HSE06 on r2SCAN geometries predicts that a Ga atom (bonded to 4 O; 3.51 Å from the defect) at interstitial H (charge -1; as a hydroxyl; nearest metals Ga at 2.5 Å, Ga at 2.6 Å, Zn at 2.6 Å, In at 2.7 Å and Ga at 2.8 Å) in a-InGaZnO4 cooled at a rate of 270 × 10¹² K/s (remark: such values missed their lab check; a learned potential made the glass; it may ionize in a larger cell; metals trap two of the electrons, and in HSE06 such forms are almost never as stable as charge +1; includes a lasting rearrangement of the glass; the sign means little, as η is near 1) has a ⁷¹Ga QCC (C_Q) of -18.6 MHz.